crystal, case, method, shortest V–O(ligand) bond length [Å], longest bond length from V to the ligand's O [Å], V–O bond length for the oxo ligand [Å], distance between vanadium and the coordinated water oxygen [Å]
aqueous species VO(O2)2(H2O)⁻, "roughly pentagonal pyramidal, singlet, ligand bound by 4 O; ligand, in any protonation state: peroxide", B3LYP-D4/C-PCM with no outer waters, 1.852, 1.878, 1.601, 2.113